## Y-Ni-Zn compound YNi2Zn2 (I4/mmm, No. 139)
DFT-r2SCAN results
abs. cross section per particle volume (small sphere in water, 400–700 nm): 21 μm²/μm³
abs. cross section per particle volume (small sphere in water, 700–1350 nm): 4.5 μm²/μm³

## tungsten ditelluride (C2/m, No. 12)
r2SCAN+rVV10 results
interband part of Im ε(ω) at a photon energy of 3 eV: 12
interband part of Im ε(ω) at a photon energy of 5 eV: 13

## Sc-Ni-In compound Sc12Ni6In (Im-3, No. 204)
DFT-r2SCAN results
⟨V_Bader⟩(Sc): 14.1 Å³
⟨V_Bader⟩(Ni): 24.4 Å³
⟨V_Bader⟩(In): 42.1 Å³

## Sr-Ca-Ga compound Sr3Ca2Ga2 (C2/m, No. 12)
DFT-r2SCAN results
bulk resistivity times mean free path along the axis where the product is largest: 121 ×10⁻¹⁶ Ω m²
transport spin polarization: -26 %

## Y4PdAu3 (Pmm2)
DFT-r2SCAN results
density of states at the Fermi level with spin-orbit coupling: 0.64 per eV per atom

## Sc-Co-Zn compound Sc8CoZn3 (P6_3mc, No. 186)
DFT-r2SCAN results
color coordinate L*: 76
CIELAB a*: 3
b* value: -1
CIELAB chroma: 3

## V5Mn4Ru (P4/mmm)
DFT-r2SCAN results
abs. cross section per particle volume (small sphere in water, 400–700 nm): 10 μm²/μm³
abs. cross section per particle volume (small sphere in water, 700–1350 nm): 4.8 μm²/μm³

## Y-Zn compound Y2Zn (Pnma, No. 62)
DFT-r2SCAN results
bulk resistivity times mean free path along the axis where the product is largest: 83.8 ×10⁻¹⁶ Ω m²

## Ti2Ir5Si (Pbam)
DFT-r2SCAN results
bulk resistivity times mean free path along the axis where the product is largest: 47.8 ×10⁻¹⁶ Ω m²

## TbRhIn (P-62m)
DFT-r2SCAN results
In 5p electron count per atom (filled states): 2.1
occupied In 5p band centre relative to EF: -2.60 eV

## LaTiF7 (lanthanum titanium fluoride) (P2_1/c, No. 14)
DFT-r2SCAN results
⟨V_Bader⟩(La): 17.8 Å³
⟨V_Bader⟩(Ti): 6.5 Å³
⟨V_Bader⟩(F): 15.5 Å³

## BaSr3O4 (Pm-3m)
r2SCAN shifted to the HSE06 gap results
E_onset (direct absorption, α = 10/μm): 5.10 eV
α_dir(589 nm): 0.00 per μm
ideal solar cell efficiency η (thickness L = 0.5 μm, direct absorption): 0.0 %